## Fe2CrLi3O6 (space group #12)
PBE+U results
enthalpy of formation: -2.11 eV atom⁻¹

## MoTiSi2 (space group #47)
PET-MAD-S 1.6 (machine-learned potential) results
enthalpy of formation: -0.31 eV atom⁻¹

## Ge2Ga2Te5 (space group #164)
WC results
remark: doubtful: it includes the strain energy of another functional's geometry
enthalpy of formation: -0.14 eV atom⁻¹

## Co7Cu (space group C2/m)
vdW-DF-C09 results
remark: doubtful: it includes the strain energy of another functional's geometry
enthalpy of formation: 0.07 eV atom⁻¹

## RuCo (space group #156)
DFT (PBEsol) results
enthalpy of formation: 0.18 eV atom⁻¹

## CrTa3C2 (space group #194)
AM05 results
enthalpy of formation: -0.31 eV atom⁻¹

## Mg3Cu5 (space group C222)
SCAN results
remark: doubtful: it includes the strain energy of another functional's geometry
enthalpy of formation: -0.06 eV atom⁻¹

## AlGa2PAs2 (space group #119)
DFT (PBEsol) results
enthalpy of formation: -0.37 eV atom⁻¹